Calculated properties

compound, symmetry, case, theory, remark, result
ordered Al2Ge0.5Si0.5O5, "Amm2, No. 38", "neutral interstitial hydrogen atom (H_i), relative to the pure elements, supercell of 48 atoms", PBEsol, -, E_form 2.14 eV
Pd7InGe2, "Fmmm, No. 69", "arsenic on the germanium site (As_Ge), 1/6 substitution", MVS, -, D(E) averaged from about 0.4 eV below to about 0.4 eV above EF 0.323 states/eV per atom
ZrSe2I2, -, "phosphorus on the selenium site (P_Se) (site 1 of 2) in a sheet, 1/12 substitution", HSE06, -, lattice parameter a 7.391 Å; b-axis lattice constant 12.88 Å; thickness t measured between outermost atomic centres 4.308 Å; mean dopant–nearest-neighbour distance 2.196 Å; ΔA_atom/A_atom 0.816 %
CrCo(001) slab, "Pmma, No. 51", film thickness 8.6 Å, r2SCAN-L, -, electron work function 4.24 eV
HfZrTiPd2Ni2As4, "Pm, No. 6", -, SCAN+rVV10, -, calculated energy gap between occupied and unoccupied states 0.000 eV
MgSc2In, Cmcm, "Pb substituting for In, 1 in 12", LDA, -, D(E) averaged from about 0.4 eV below to about 0.4 eV above EF 0.832 states/eV per atom
Zn3In2Se6, "R3, No. 146", "zirconium on the indium site (Zr_In) (site 2 of 2), 1/6 substitution", HSE06, doubtful: it includes the strain energy of another functional's geometry, substitution energy -0.43 eV
SbNO, "Cc, No. 9", -, PBEsol, -, hole effective mass mh* harmonically averaged over directions 2.485 m_e; polycrystalline shear modulus in the Voigt-Reuss-Hill approximation 9.24 GPa; modulus of elasticity (Hill average) 23.91 GPa; Poisson's ratio from the Hill-averaged bulk and shear moduli 0.293; polycrystalline P-wave velocity 2.750 km s⁻¹; isotropic aggregate VS 1.487 km s⁻¹